Simulation summary

r2SCAN run on AuInS (gold indium sulfide) (space group P2₁/c) finished: occupied S 3p band centre relative to the VBM = -3.13 eV